crystal & symmetry & functional & result \\
\hline
Cd$_{2}$SrRb$_{2}$S$_{4}$ & C2/m & r2SCAN+rVV10 & modulus of the strontium nuclear quadrupole coupling e²Qq/h 59.0 MHz; highest Sr NQR frequency 9.81 MHz; electric field gradient (EFG) V$_{zz}$ at cadmium nuclei -7.76 ×10²¹ V/m²; quadrupole asymmetry parameter for cadmium 0.55 \\
CoTi$_{2}$Zr & Pnma & DFT (r2SCAN) & modulus of the titanium nuclear quadrupole coupling e²Qq/h 32.8 MHz; highest Ti NQR frequency 6.74 MHz; electric field gradient (EFG) V$_{zz}$ at cobalt nuclei -1.71 ×10²¹ V/m²; quadrupole asymmetry parameter for cobalt 0.44; modulus of the cobalt nuclear quadrupole coupling e²Qq/h 17.4 MHz; highest Co NQR frequency 3.66 MHz \\